## rhombohedral Ga7P2Sb5 (R3m, #160)
DFT-PBEsol results
elastic stiffness c44: 30.56 GPa
Hill-averaged Poisson ratio: 0.249
Vickers hardness HV from an empirical formula: 5.235 GPa
speed of sound (longitudinal, polycrystalline): 4.434 km s⁻¹
transverse sound velocity vt of the polycrystalline aggregate: 2.563 km s⁻¹
elastic Debye temperature θD: 285.8 K